Calculated properties

Calculations on NbVN<sub>2</sub> (No. 25) with SevenNet-0 (machine-learned potential) yield an incompressibility of 305 GPa.

Calculations on Rb<sub>2</sub>Sb<sub>2</sub>SSe<sub>3</sub> (No. 1) with DFT (PBEsol) yield a static dielectric constant ε<sub>0</sub> of 14.9.

With HSE06+D3(BJ), we obtain for Hf<sub>2</sub>TaS<sub>2</sub>Se<sub>4</sub> (No. 8) a theoretical bandgap energy of 0.00 eV.

With DFT (r2SCAN), we obtain for MgSb<sub>2</sub> (No. 64) a Hill-averaged shear modulus G<sub>H</sub> of 23.24 GPa, a modulus of elasticity (Hill average) of 59.09 GPa, a polycrystalline Poisson's ratio ν (Hill average) of 0.271, a longitudinal sound velocity v<sub>l</sub> (polycrystalline) of 3.777 km s⁻¹, a shear sound speed (polycrystalline) of 2.116 km s⁻¹ and a θ<sub>D</sub> from the mean sound velocity of 229.4 K.

Calculations on YTaN<sub>2</sub>O (No. 46) with MACE-MPA-0 (machine-learned potential) yield a V/N of 12.7 Å^3/atom.

Calculations on Cu4As6N12O (I-43m) with HSE03 yield a magnetic moment per atom of 0.17 μ_B/atom.

Calculations on Ni<sub>6</sub>InSb (No. 123) with TPSS yield a mean density of states in a window of roughly ±0.2 eV centred on E<sub>F</sub> of 0.708 states/eV per atom.

Calculations on IrAuS<sub>4</sub> (No. 10) with PET-MAD-S 1.6 (machine-learned potential) yield a formation energy per atom of -0.37 eV per atom.

Calculations on Ga2AlB2P5 (R3m) with PET-OMAD-S (machine-learned potential) yield an elastic stiffness constant C<sub>44</sub> of 49.37 GPa, a polycrystalline Poisson's ratio ν (Hill average) of 0.261, a H<sub>V</sub> (empirical estimate) of 8.723 GPa, a longitudinal sound velocity v<sub>l</sub> (polycrystalline) of 7.202 km s⁻¹, a shear sound speed (polycrystalline) of 4.097 km s⁻¹ and a θ<sub>D</sub> from the mean sound velocity of 532.1 K.

Calculations on Ta<sub>2</sub>W<sub>3</sub>Mo<sub>2</sub> (No. 166) with EAM (force field) yield a lowest optical phonon frequency at Γ (imaginary shown as negative) of 120.6 cm⁻¹.

With HISS, we obtain for Tl2MnSiS4 (I-42m) a theoretical bandgap energy of 1.67 eV.

Calculations on Cs<sub>2</sub>InH<sub>5</sub> (No. 123) (uniaxial [110] strain of +2%) with hybrid DFT (HSE06) yield a V/N of 22.5 Å^3/atom.

Calculations on Y5Ti3N8 (R-3m) (+0.8% uniaxial strain along [1-100]) with N12 yield a mean density of states in a window of roughly ±0.4 eV centred on E<sub>F</sub> of 0.284 states/eV per atom, a strain energy E<sub>s</sub> of 0.734 meV per atom and a uniaxial stress σ (positive in tension) of 2.619 GPa.

With vdW-DF2, we obtain for Y<sub>5</sub>P<sub>4</sub>Sb (No. 166) (remark: doubtful: it includes the strain energy of another functional's geometry) a formation energy per atom of -1.58 eV per atom.

Calculations on LaHg2Cd (Fm-3m) with DFT (PBEsol) yield a longitudinal sound velocity v<sub>l</sub> (polycrystalline) of 2.933 km s⁻¹, a shear sound speed (polycrystalline) of 1.353 km s⁻¹ and a θ<sub>D</sub> from the mean sound velocity of 156.8 K.

Calculations on Ti<sub>2</sub>TaNbNi<sub>2</sub>Al<sub>10</sub> (No. 139) with DFT (r2SCAN) yield a mass per unit volume of 5.186 g cm⁻³, an average nearest-neighbor distance ⟨d<sub>NN</sub>⟩ of 2.679 Å, an a-axis length of 5.362 Å, a lattice constant c of 16.86 Å and an avg. NN distance at the Ni site (12 neighbors) of 2.737 Å.

With vdW-DF2, we obtain for TaNi7 (C2/m) (no spin) (remark: doubtful: it includes the strain energy of another functional's geometry) a relative energy E<sub>rel</sub> (FM-initialized state taken as zero) of 6.97 meV per Ni atom.

Calculations on Cs<sub>2</sub>AgBr<sub>7</sub> (No. 139) with hybrid DFT (HSE06) yield a theoretical minimum direct band gap of 1.371 eV.

With OFR2, we obtain for BaLa<sub>2</sub>Se<sub>3</sub> (No. 164) (remark: doubtful: the cell isn't fully relaxed) a mean density of states in a window of roughly ±0.2 eV centred on E<sub>F</sub> of 0.442 states/eV per atom.

Calculations on Ca<sub>3</sub>GeO (No. 74) (uniaxial [100] strain of +1%) with DFT (PBEsol) yield a strain energy E<sub>s</sub> of 0.767 meV per atom and a uniaxial stress σ (positive in tension) of 1.192 GPa.

With hybrid DFT (HSE06), we obtain for Ca<sub>2</sub>MgAuN (No. 123) (remark: without LO-TO splitting) an ω<sub>max</sub>(Γ) of 514 cm⁻¹.

Calculations on CoNi<sub>4</sub>Si<sub>10</sub> (No. 12) with PET-OMat-S (machine-learned potential) yield a V/N of 13.1 Å^3/atom.

Calculations on C<sub>6</sub>H<sub>2</sub>Cl<sub>2</sub>O<sub>4</sub> (No. 14) with r²SCAN+D3(BJ) yield a theoretical minimum direct band gap of 1.161 eV.

With HSE06+D3, we obtain for La<sub>2</sub>GeCl<sub>2</sub> (No. 166) (+2.4% biaxial (0001) strain at constant perpendicular cell length) an average nearest-neighbor distance ⟨d<sub>NN</sub>⟩ of 3.002 Å, a shortest bond length from La to its first coordination sphere of 2.982 Å and a longest center-to-vertex distance in the La coordination polyhedron of 3.081 Å.